When the (010) surface of CoGa2 (space group Fddd) (8.7 Å film) is calculated with DFT-PBEsol, the surface formation energy is 1.52 J m⁻².

We ran N12 on L12 Cu3Pt and found that its D(E) averaged from about 0.4 eV below to about 0.4 eV above EF is 0.434 states/eV per atom.

We ran DFT-r2SCAN on NaK2Cs3P3H3 (space group R3, No. 146) and found that its volume per atom is 30.3 A^3/atom.

When a neutral Rh monovacancy in Rh2MgSrGe2 (space group P4mm, No. 99) (supercell size: 24 atoms) is calculated with DFT-PBEsol, the D(E) averaged from about 0.4 eV below to about 0.4 eV above EF is 0.445 states/eV per atom.

When the (11-20) surface of In2Mg7 (space group P-31m, No. 162) (t_film = 8.3 Å) is calculated with DFT-r2SCAN, the avg. NN distance rNN is 2.926 angstrom, the vertical distance between the film's topmost and bottommost nuclei is 5.983 angstrom and the shortest interatomic distance is 2.903 angstrom.

We ran DFT-r2SCAN on Co substituting for Pt (site 5 of 5) in Pt7Cu5 (space group Pmm2) (7.14% Co) and found that its cell length a is 2.715 angstrom, its lattice constant b is 8.096 angstrom, its lattice parameter c is 7.489 angstrom, its mean dopant–neighbour distance over the 12 closest atoms is 2.698 angstrom and its change in average atomic volume is -0.936 %.

When AgAsO2 (space group C2) is calculated with DFT-r2SCAN, the average distance from Ag to its 4 nearest neighbors is 2.440 angstrom.

We ran optB88-vdW on Zn3Hg2MgCaS7 (space group Cm, No. 8) (remark: doubtful: it includes the strain energy of another functional's geometry) and found that its Mg2Hg2Zn3S7–Ca2Hg2Zn3S7 mixing energy (Cm endmembers as reference) is 3.822 meV per atom.